## cubic Sc2O3 (Ia-3), He migration by the interstitial mechanism, path: the lowest for long-range travel, charge 0
DFT-PBEsol results
remark: not checked against measurements
lowest principal value of the elastic dipole difference, saddle point minus orientation-averaged ground state (positive = expansive): -0.5 eV
second-largest eigenvalue of the migration dipole tensor P_sad − ⟨Pgs⟩, ground state averaged over its orientations, positive sign for dilation: 2.1 eV
highest principal value of the activation elastic dipole tensor (saddle point minus orientation-averaged ground state, positive for expansion): 5.8 eV

## B1 magnesia, diffusion of Mg-site Ca via Mg vacancies, path: the lowest for long-range travel, charge -2
DFT-HSE06 results
remark: not checked against measurements
lowest principal value of the elastic dipole difference, saddle point minus orientation-averaged ground state (positive = expansive): -6.8 eV
second-largest eigenvalue of the migration dipole tensor P_sad − ⟨Pgs⟩, ground state averaged over its orientations, positive sign for dilation: -3.5 eV
highest principal value of the activation elastic dipole tensor (saddle point minus orientation-averaged ground state, positive for expansion): 19.8 eV

## alpha-quartz germania (P3121), migration of the Be interstitial, path: the lowest for long-range travel along one line, charge +2
DFT-HSE06 results
remark: not checked against measurements
lowest principal value of the elastic dipole difference, saddle point minus orientation-averaged ground state (positive = expansive): -1.1 eV
second-largest eigenvalue of the migration dipole tensor P_sad − ⟨Pgs⟩, ground state averaged over its orientations, positive sign for dilation: 0.3 eV
highest principal value of the activation elastic dipole tensor (saddle point minus orientation-averaged ground state, positive for expansion): 1.8 eV

## theta-aluminum oxide, migration of the Zn interstitial, path: the lowest for long-range travel along one line, charge +2
DFT-HSE06 results
remark: not checked against measurements
lowest principal value of the elastic dipole difference, saddle point minus orientation-averaged ground state (positive = expansive): -19.4 eV
second-largest eigenvalue of the migration dipole tensor P_sad − ⟨Pgs⟩, ground state averaged over its orientations, positive sign for dilation: 0.3 eV
highest principal value of the activation elastic dipole tensor (saddle point minus orientation-averaged ground state, positive for expansion): 12.4 eV

## wurtzite beryllia (P63mc), diffusion of O-site Cl via O vacancies, path: the lowest for long-range travel within one plane, charge +3
DFT-HSE06 results
remark: the pair may not be bound; a rival form or path lies close; not checked against measurements
lowest principal value of the elastic dipole difference, saddle point minus orientation-averaged ground state (positive = expansive): -1.4 eV
second-largest eigenvalue of the migration dipole tensor P_sad − ⟨Pgs⟩, ground state averaged over its orientations, positive sign for dilation: 0.6 eV
highest principal value of the activation elastic dipole tensor (saddle point minus orientation-averaged ground state, positive for expansion): 12.0 eV

## hafnon (hafnium orthosilicate), migration of the He interstitial, path: the lowest for long-range travel along one line, charge 0
DFT-HSE06 results
remark: not checked against measurements
lowest principal value of the elastic dipole difference, saddle point minus orientation-averaged ground state (positive = expansive): -1.0 eV
second-largest eigenvalue of the migration dipole tensor P_sad − ⟨Pgs⟩, ground state averaged over its orientations, positive sign for dilation: -0.1 eV
highest principal value of the activation elastic dipole tensor (saddle point minus orientation-averaged ground state, positive for expansion): 2.0 eV

## calcium fluoride (Fm-3m), migration of the N interstitial, path: the lowest for long-range travel, charge +1
DFT-PBEsol results
remark: the supercell may bias an open shell's anisotropy; not checked against measurements
lowest principal value of the elastic dipole difference, saddle point minus orientation-averaged ground state (positive = expansive): -2.8 eV
second-largest eigenvalue of the migration dipole tensor P_sad − ⟨Pgs⟩, ground state averaged over its orientations, positive sign for dilation: 1.1 eV
highest principal value of the activation elastic dipole tensor (saddle point minus orientation-averaged ground state, positive for expansion): 1.1 eV

## face-centered cubic platinum, diffusion of Pt-site Re via Pt vacancies, path: the lowest for long-range travel
RPBE results
remark: the same calculation in PBEsol missed its lab check
lowest principal value of the elastic dipole difference, saddle point minus orientation-averaged ground state (positive = expansive): 0.6 eV
second-largest eigenvalue of the migration dipole tensor P_sad − ⟨Pgs⟩, ground state averaged over its orientations, positive sign for dilation: 6.4 eV
highest principal value of the activation elastic dipole tensor (saddle point minus orientation-averaged ground state, positive for expansion): 13.9 eV